DFT results

* monoclinic ZrO2 in P21/c, Sr on Zr's site next to Ta on Zr's site, charge -2, spin 1/2, about C1 symmetry, nucleus: Zr with 7 O at 1.99 to 2.32 Å, 3.92 Å from the atom with the most spin: HSE06 (remark: hardly checked against measurements for such a metal; the isotropic part is numerically unsure by about 3 MHz; the isotropic part lacks core polarization) ⁹¹Zr isotropic hyperfine coupling constant 6.78 MHz